PtRuMnHf (space group F-43m, #216)
functional: DFT (r2SCAN)
mean Bader charge (Hf): 1.77 e
mean Bader charge (Mn): 0.79 e
mean Bader charge (Ru): -0.93 e
mean Bader charge (Pt): -1.63 e

Ag3NaCl4 (space group I-42m, #121)
functional: r2SCAN+rVV10
mean Bader charge (Na): 0.89 e
mean Bader charge (Ag): 0.59 e
mean Bader charge (Cl): -0.66 e

Cd2BiTlO6 (space group P2_1/c, #14)
functional: DFT (r2SCAN)
mean Bader charge (Tl): 1.66 e
mean Bader charge (Bi): 2.58 e
mean Bader charge (Cd): 1.32 e
mean Bader charge (O): -1.15 e

Na4KGeAs3 (space group Pnma, #62)
functional: r2SCAN+rVV10
mean Bader charge (K): 0.76 e
mean Bader charge (Na): 0.81 e
mean Bader charge (Ge): 0.14 e
mean Bader charge (As): -1.39 e

ScNi9Ge2 (space group P4/mmm)
functional: DFT (r2SCAN)
mean Bader charge (Sc): 1.50 e
mean Bader charge (Ni): -0.21 e
mean Bader charge (Ge): 0.21 e

Ti9C2O4 (space group P-3c1, #165)
functional: DFT (r2SCAN)
mean Bader charge (Ti): 1.15 e
mean Bader charge (C): -2.23 e
mean Bader charge (O): -1.48 e

InSrTlF6 (space group Imma, #74)
functional: DFT (r2SCAN)
mean Bader charge (Tl): 0.91 e
mean Bader charge (Sr): 1.73 e
mean Bader charge (In): 2.17 e
mean Bader charge (F): -0.80 e

Li2FeW2O8 (space group P-1)
functional: r2SCAN+U
mean Bader charge (Li): 0.91 e
mean Bader charge (Fe): 1.56 e
mean Bader charge (W): 3.15 e
mean Bader charge (O): -1.21 e

Al4Co3Fe (space group P4/mmm, #123)
functional: DFT (r2SCAN)
mean Bader charge (Fe): -1.38 e
mean Bader charge (Co): -2.08 e
mean Bader charge (Al): 1.91 e

CaY5S6 (space group C2/m)
functional: DFT (r2SCAN)
mean Bader charge (Ca): 1.42 e
mean Bader charge (Y): 1.74 e
mean Bader charge (S): -1.69 e

Ir5Co4 (space group I4/mmm, #139)
functional: DFT (r2SCAN)
mean Bader charge (Co): 0.38 e
mean Bader charge (Ir): -0.30 e

InAg4Sb (space group F-43m, #216)
functional: DFT (r2SCAN)
mean Bader charge (Ag): -0.08 e
mean Bader charge (In): 0.43 e
mean Bader charge (Sb): -0.09 e

lead barysilite (Pb3Si2O7)
functional: DFT (r2SCAN)
mean Bader charge (Pb): 1.41 e
mean Bader charge (Si): 3.30 e
mean Bader charge (O): -1.55 e

Co2ZrSiB (space group I4mm, #107)
functional: DFT (r2SCAN)
mean Bader charge (Zr): 1.75 e
mean Bader charge (Co): -0.47 e
mean Bader charge (Si): -0.04 e
mean Bader charge (B): -0.76 e

BaSrMgNbO6 (space group F-43m)
functional: DFT (r2SCAN)
mean Bader charge (Ba): 1.58 e
mean Bader charge (Sr): 1.65 e
mean Bader charge (Mg): 1.76 e
mean Bader charge (Nb): 2.84 e
mean Bader charge (O): -1.30 e

Pb5SnBr12 (space group C2/m)
functional: r2SCAN+rVV10
mean Bader charge (Pb): 1.19 e
mean Bader charge (Sn): 1.19 e
mean Bader charge (Br): -0.60 e

Rh2Zr (space group P6_3/mmc, #194)
functional: DFT (r2SCAN)
mean Bader charge (Zr): 1.71 e
mean Bader charge (Rh): -0.86 e

Al2ZrSi (space group I-4m2, #119)
functional: DFT (r2SCAN)
mean Bader charge (Zr): 0.91 e
mean Bader charge (Al): 0.39 e
mean Bader charge (Si): -1.69 e

C5H6OS (space group P2_12_12_1, #19)
functional: r2SCAN+rVV10
mean Bader charge (C): 0.08 e
mean Bader charge (H): 0.08 e
mean Bader charge (O): -1.17 e
mean Bader charge (S): 0.29 e

Ir3CoNa4S8 (space group R-3m, #166)
functional: DFT (r2SCAN)
mean Bader charge (Na): 0.86 e
mean Bader charge (Co): 0.83 e
mean Bader charge (Ir): 0.58 e
mean Bader charge (S): -0.75 e

FeNaN (space group P2_1/c, #14)
functional: DFT (r2SCAN)
mean Bader charge (Na): 0.82 e
mean Bader charge (Fe): 0.79 e
mean Bader charge (N): -1.61 e

ZnCa3O4 (space group Pmn2_1, #31)
functional: DFT (r2SCAN)
mean Bader charge (Ca): 1.53 e
mean Bader charge (Zn): 1.23 e
mean Bader charge (O): -1.45 e

Nb2V2CoNi (space group Amm2)
functional: DFT (r2SCAN)
mean Bader charge (Nb): 0.67 e
mean Bader charge (V): 0.29 e
mean Bader charge (Co): -1.09 e
mean Bader charge (Ni): -0.84 e

Ta2CrO5N (space group P1, #1)
functional: r2SCAN+U
mean Bader charge (Cr): 1.90 e
mean Bader charge (Ta): 2.96 e
mean Bader charge (O): -1.27 e
mean Bader charge (N): -1.48 e